First-principles data

Formula; Symmetry; Functional; DOS within ~0.2 eV of EF [states/eV per atom]
TiPSe; Immm; DFT-PBEsol; 0.145